Computed values

When cubic BaY3Pd (space group Pm-3m, cubic) is calculated with SCAN+rVV10, the ΔEf is -0.28 eV per atom. When Li6TePo2 (space group Immm) is calculated with optB88-vdW, the bulk elastic modulus is 25 GPa. When TiHfSb (space group I4mm) (on the lattice of TiNbSb) is calculated with r²SCAN, the mean nearest-neighbour (NN) spacing is 2.890 angstrom and the average Hf-site bond length (10 nearest neighbors) is 2.928 angstrom. We ran PET-MAD-S 1.6 (machine-learned potential) on trigonal TiSi5C6 (space group P3m1, trigonal) and found that its bulk elastic modulus is 200 GPa. We ran r²SCAN on rhombohedral Sn2Cd3S2Te3 (space group R-3m, rhombohedral) (remark: doubtful: the cell's symmetry or starting geometry may have kept it from a lower structure) and found that its computed VBM–CBM gap is 0.00 eV. When monoclinic La2C2P4ClF (space group Pm, monoclinic) is calculated with r²SCAN, the calculated density is 3.610 g/cm^3, the mean nearest-neighbour (NN) spacing is 2.011 angstrom, the lattice parameter a is 6.647 angstrom, the unit-cell parameter b is 4.588 angstrom, the length of lattice vector c is 7.428 angstrom and the angle between the a and c axes of the conventional cell is 102.8 deg. We ran r²SCAN on tetragonal AuAg2Sn (space group P4/mmm, tetragonal) and found that its electron-phonon resistivity at 300 K is 9.6 μΩ cm. When triclinic Cs2Na2HfSe3S (space group P1, triclinic) is calculated with HSE06, the computed VBM–CBM gap is 3.54 eV.